Simulation summary

compound & symmetry & theory & CIELAB lightness & color coordinate a* & CIELAB b* & chroma (C*_ab) \\
\hline
SnY2Se & R-3m, No. 166 & r²SCAN+rVV10 & 69 & 0.00 & 3 & 3 \\
RhTl3O6 & R-3, No. 148 & DFT-r2SCAN & 63 & -1 & 6 & 6 \\